When Ba2Zr2Se3Te3 in P-6m2 is calculated with MACE-MPA-0 (machine-learned potential), the atomic volume is 32.3 Å^3/atom.